Computed values

| Compound | Space group | Case | Method | Result |
|---|---|---|---|---|
| B2NP | Amm2 | -4.5% uniaxial strain along [100] | GFN1-xTB (tight binding) | energy relative to the unstrained cell 31.57 meV/atom; uniaxial stress, positive in tension -21.86 GPa |
| α-Ge | - | +1.5% biaxial strain in the (001) plane | Tersoff (force field) | energy relative to the unstrained cell 4.761 meV/atom; mean in-plane stress, positive in tension 2.200 GPa |
| zinc-blende InP | F-43m | -1% biaxial strain in the (111) plane | PET-OMat-S (machine-learned potential) | energy relative to the unstrained cell 2.071 meV/atom; mean in-plane stress, positive in tension -1.286 GPa |
| β1-Ni<sub>3</sub>Si | - | +1.6% uniaxial strain along [111], other dimensions held | PET-MAD-S 1.6 (machine-learned potential) | energy relative to the unstrained cell 3.236 meV/atom; uniaxial stress, positive in tension 6.120 GPa |
| ZnTe | F-43m | -0.5% biaxial strain in the (111) plane | CHGNet 0.3.0 (machine-learned potential) | energy relative to the unstrained cell 0.200 meV/atom; mean in-plane stress, positive in tension -0.216 GPa |
| Janus SSeSn | P3m1, No. 156 | +3% biaxial strain in the (0001) plane | r²SCAN+D3(BJ) | energy relative to the unstrained cell 18.27 meV/atom; mean in-plane stress, positive in tension 3.815 GPa |
| beta-Mg<sub>2</sub>Si | - | -2.25% biaxial strain in the (001) plane | DFT-LDA | energy relative to the unstrained cell 10.04 meV/atom; mean in-plane stress, positive in tension -3.398 GPa |
| layered LiRhO2 | R-3m | -3% biaxial strain in the (0001) plane | PET-OMAD-S (machine-learned potential) | energy relative to the unstrained cell 15.51 meV/atom; mean in-plane stress, positive in tension -9.032 GPa |
| wurtzite SiGe | P63mc | -2.4% biaxial strain in the (0001) plane | SevenNet-0 (machine-learned potential) | energy relative to the unstrained cell 11.08 meV/atom; mean in-plane stress, positive in tension -3.463 GPa |
| hexagonal Na<sub>3</sub>P | - | +2% biaxial strain in the (0001) plane, other dimensions held | PET-MAD-S 1.6 (machine-learned potential) | energy relative to the unstrained cell 4.125 meV/atom; mean in-plane stress, positive in tension 1.362 GPa |
| YGaN2 | P-4m2 | +1.5% biaxial strain in the (110) plane, other dimensions held | PET-MAD-S 1.6 (machine-learned potential) | energy relative to the unstrained cell 6.051 meV/atom; mean in-plane stress, positive in tension 4.241 GPa |
| hexagonal diamond Si | - | +3% biaxial strain in the (10-10) plane, other dimensions held | PET-OMat-S (machine-learned potential) | energy relative to the unstrained cell 23.10 meV/atom; mean in-plane stress, positive in tension 5.651 GPa |
| zinc-blende SZn | F-43m, No. 216 | +1% uniaxial strain along [111], other dimensions held | PET-MAD-S 1.6 (machine-learned potential) | energy relative to the unstrained cell 0.825 meV/atom; uniaxial stress, positive in tension 1.350 GPa |
| Al<sub>3</sub>BN<sub>2</sub>P<sub>2</sub> | P-4m2, No. 115 | +2.4% uniaxial strain along [001], other dimensions held | DFT (PBEsol) | energy relative to the unstrained cell 4.799 meV/atom; uniaxial stress, positive in tension 5.031 GPa |
| C<sub>2</sub>HfSi | P-4m2, No. 115 | +2% biaxial strain in the (001) plane, other dimensions held | DFT (PBEsol) | energy relative to the unstrained cell 11.45 meV/atom; mean in-plane stress, positive in tension 7.120 GPa |
| CLi<sub>2</sub>N<sub>2</sub> | I4/mmm, No. 139 | +5.4% shear strain between [100] and [001] | DFT (PBEsol) | energy relative to the unstrained cell 0.684 meV/atom; shear stress 0.381 GPa |